formula; system; functional; remark; result
a-SiCN:H (21 at.% H, Si₄₆N₃₂C₂₆H₂₈); reaction Si-N + H2O → Si-OH + H-N of one molecule with one Si-N bond, at one 1.84 Å bond picked for a low transition state, with the attacked Si bonded to 1 N and 3 C, and the leaving N to 3 Si at angles of 84° and 132° to the bond, with the molecule beside it, before it reacts; r2SCAN+rVV10; the glass is a bond-switching model; "distance from the attacked Si to the leaving N 1.84 Å; distance from the attacked Si to the molecule's O 3.49 Å; distance from the molecule's O to the transferred H 0.98 Å; distance from the leaving N to the transferred H 3.07 Å"
a-Si₃N₄; reaction Si-N + H2S → Si-SH + H-N of one molecule with one Si-N bond, reactant complex, one representative bond of original length 1.81 Å between the attacked Si (bound to 4 N) and the leaving N (bound to 3 Si, at 114° and 125° to the bond); r2SCAN+rVV10; "a learned potential made the glass; other bonds change too"; "distance from the attacked Si to the leaving N 1.84 Å; distance from the attacked Si to the molecule's S 3.47 Å; distance from the molecule's S to the transferred H 1.37 Å; distance from the leaving N to the transferred H 2.81 Å"
a-Si₂N₂O; reaction Si-N + HBr → Si-Br + H-N of one molecule with one Si-N bond, at one 1.75 Å bond picked as typical, with the attacked Si bonded to 2 O and 2 N, and the leaving N to 3 Si at angles of 131° and 132° to the bond, at the transition state; r2SCAN+rVV10; a learned potential made the glass; "distance from the attacked Si to the leaving N 2.51 Å; distance from the attacked Si to the molecule's Br 2.58 Å; distance from the molecule's Br to the transferred H 1.91 Å; distance from the leaving N to the transferred H 1.06 Å"
H-containing amorphous SiOCN (11 at.% H, simulated as Si₄₀O₄₀N₁₈C₁₀H₁₄); reaction Si-N + NH3 → Si-NH2 + H-N of one molecule with one Si-N bond, at one 1.8 Å bond picked for a low transition state, with the attacked Si bonded to 1 O, 2 N and 1 C, and the leaving N to 3 Si at angles of 111° and 131° to the bond, at the transition state; r2SCAN+rVV10; the glass is a bond-switching model; "distance from the attacked Si to the leaving N 2.69 Å; distance from the attacked Si to the molecule's N 1.84 Å; distance from the molecule's N to the transferred H 1.03 Å; distance from the leaving N to the transferred H 2.03 Å"